Calculated properties

HfTaZr [No. 74] / PET-MAD-S 1.6 (machine-learned potential) / θ_D^el: 229.2 K
TiV2Ga3 [Cmmm] / HSE06 / θ_D^el: 485.7 K
WRu6Ti5 [No. 65], in the unit cell of WRu6Al5 / PBEsol / θ_D^el: 495.2 K
Ca2Sn3O8 [C2/m] / r2SCAN / θ_D^el: 438.7 K
CuAlSe2 [No. 84] / r2SCAN / θ_D^el: 148.3 K
AsNi2GaO6 [No. 146], in the unit cell of SbNi2GaO6 / r2SCAN / θ_D^el: 446.6 K
Na2Ta2Se3S [No. 156] / PBEsol / θ_D^el: 312.0 K
Au2AlGaSSe3 [No. 1], in the unit cell of Ag2AlGaSSe3 / r2SCAN / θ_D^el: 183.3 K
KScTe2 [P63/mmc] / r2SCAN / θ_D^el: 222.7 K
Be2Ge2PSbAs2 [No. 6], ordered P1 structure with 50% unlike-atom pairs / MACE-MPA-0 (machine-learned potential) / θ_D^el: 335.1 K
MnSnF6 [P-1] / r2SCAN / θ_D^el: 294.6 K
Ca2SnTe3 [No. 164] / r2SCAN / θ_D^el: 235.9 K
BaPb2Ag3O6 [No. 12] / PBEsol / θ_D^el: 259.2 K
Zr5C4O [Immm] / r2SCAN / θ_D^el: 699.2 K
Ti2CoAl5 [No. 12] / r2SCAN / θ_D^el: 550.4 K
NaGaS2 [No. 122] / r2SCAN / θ_D^el: 245.5 K